| Compound | Space group | Theory | Linear birefringence | Optical index n | observed |
|---|---|---|---|---|---|
| NaScS$_{2}$O$_{8}$ | C2/m | r2SCAN, of the electrons alone, at long wavelengths | 0.063 | 1.631 | NaScS2O8 (β): refractive index 1.565 (single crystal, at 589 nm, least principal value) |
| potassium bromate | R3m | HSE06, of the electrons alone, at long wavelengths | 0.122 | 1.575 | refractive index 1.599 (trigonal, at 589 nm, along c) |